First-principles data

With GGA-PBE, we obtain for ordered CdSe<sub>0.5</sub>Te<sub>0.5</sub> in P-4m2 a Voigt–Reuss–Hill shear modulus of 14.04 GPa, a VRH Young's modulus of 37.71 GPa and an E − E(P3m1) of -5.37 meV atom⁻¹.
With LDA, we obtain for Sr<sub>2</sub>ZrPbO<sub>6</sub> in P4/mmm (remark: doubtful) an orientationally averaged effective hole mass (harmonic average) of 1.374 m_e.
Calculations on TiCo<sub>2</sub>Ag in P4/mmm with MACE-MPA-0 (machine-learned potential) yield a Voigt–Reuss–Hill shear modulus of 75.33 GPa, a VRH Young's modulus of 197.2 GPa, a C<sub>11</sub> of 251.1 GPa, a C<sub>12</sub> of 89.75 GPa, a C<sub>13</sub> of 161.2 GPa and a C<sub>33</sub> of 237.7 GPa.
With GGA-PBEsol, we obtain for Ta<sub>2</sub>I in C2/m a volume per atom of 20.4 A^3/atom.